Simulation summary

SnCdHg2F6 in Pnnm
functional: r2SCAN
ρ_calc: 6.94 g/cm3
energy relative to competing phases: 83 meV atom⁻¹
E_coh: 3.09 eV/atom

ZrNI in Cc
functional: r2SCAN+rVV10
formation enthalpy: -1.61 eV/atom

Al2LiSe3I in Cm
functional: r2SCAN+rVV10, under hydrostatic pressure
bulk modulus B under hydrostatic conditions: 30 GPa

BeCaB2O5 in P21/c, temperature: 300
functional: r2SCAN
phonon thermal conductivity κ_ph in the direction where it is highest, from the Boltzmann equation with r2SCAN at room temperature: 5.20 W/(m K)
isotopically pure average lattice thermal conductivity at room temperature (r2SCAN, BTE): 3.81 W/(m K)
proportion of heat-carrying phonon scattering due to four-phonon interactions in an r2SCAN BTE calculation at room temperature: 13 %
Λ at κ_cum/κ_L = 0.5 (r2SCAN phonon BTE, 300 K): 4.9 nm

Li2GeO3 in Pna21
functional: r2SCAN
formation enthalpy: -2.12 eV/atom

Sn2CsCl5 in Ima2
functional: r2SCAN+rVV10
magnetization M: 0.00 μB per atom

InSbS2 in Pc
functional: r2SCAN
magnetization M: 0.00 μB per atom

CdBiO2I in Cmcm
functional: r2SCAN
high-frequency dielectric constant: 5.87

Sn2HgMgNa2 in P4/mmm
functional: r2SCAN+rVV10
width of the energy window where the principal components of Re ε differ in sign: 0.49 eV
chroma √(a*² + b*²): 10
CIE L*: 88
CIE a*: 1
yellowness (b*): 10
lowest of the three principal plasma energies: 3.55 eV

CsSb in I4/mmm
functional: r2SCAN+rVV10
ρ_calc: 5.05 g/cm3
energy relative to competing phases: 18 meV atom⁻¹
E_coh: 2.39 eV/atom
total DOS at the Fermi energy: 0.61 per eV per atom
observed: CsSb (P212121): density = 4.58 g/cm³ (X-ray)

Pt4NiLa3 in P-6
functional: linear response in PBEsol
λ_e-ph: 0.29

AlNaSiO4 in P1
functional: r2SCAN+rVV10
formation enthalpy: -2.98 eV/atom
observed: AlNaSiO4 (nepheline, P63): formation enthalpy = -497 kcal/mol (298 K)

HfS in Fm-3m
functional: r2SCAN
ρ_calc: 10.25 g/cm3
energy relative to competing phases: 445 meV atom⁻¹
E_coh: 5.90 eV/atom
total DOS at the Fermi energy: 0.58 per eV per atom

Sc2CBr2 in P-3m1
functional: r2SCAN+rVV10
largest principal effective mass of holes: 12.41 m_0
energy separation to the next band at the valence band maximum: 0.00 eV
minimum energy separation to the next conduction band for states near the CBM: 2.87 eV
smallest separation ΔE_min to the next band for near-edge hole states: 0.00 eV
avg. intralayer hole eff. mass: 0.78 m_0

BeGeAs2 in I-42d
functional: HSE06
theoretical direct gap E_g^dir: 1.70 eV
ρ_calc: 4.87 g/cm3
energy relative to competing phases: -63 meV atom⁻¹

MoLi2O4 in Fd-3m
functional: r2SCAN
ρ_calc: 3.88 g/cm3
energy relative to competing phases: 15 meV atom⁻¹
E_coh: 5.19 eV/atom
observed: MoLi2O4 (R-3): density = 3.03 g/cm³ (single crystal)

ScYSi2H2 in Amm2
functional: r2SCAN
ρ_calc: 3.85 g/cm3
energy relative to competing phases: 30 meV atom⁻¹
E_coh: 4.39 eV/atom
total DOS at the Fermi energy: 0.15 per eV per atom

Te2O3F2 in P-1
functional: r2SCAN+D4
V/N: 14.4 Å³/atom

LiTeF5 in I4
functional: r2SCAN
V/N: 15.7 Å³/atom

Ta3Se2 in I4/mmm
functional: vdW-DF3-opt2
magnetization M: 0.00 μB per atom

K2SiTe3 in Cmc21
functional: r2SCAN+rVV10
theoretical direct gap E_g^dir: 1.89 eV

LaCsS2 in R-3m
functional: r2SCAN+rVV10
static dielectric constant κ: 11.9

Mg2Co5SiB2 in P4/mbm
functional: PBEsol, quasi-harmonic to first order
mean linear thermal expansivity at room temperature calculated with the PBEsol functional: 9.1 ppm/°C
average α_L (PBEsol, 300–1000 K): 10.6 ppm/°C
thermodynamic Gruneisen parameter γ_th from PBEsol at room temperature: 1.64
thermal pressure coefficient αK_T at room temperature (PBEsol): 5.48 MPa/K

β′-ZnAg
functional: isotropic Eliashberg theory in r2SCAN
isotropic Migdal–Eliashberg critical temperature: 0.1 K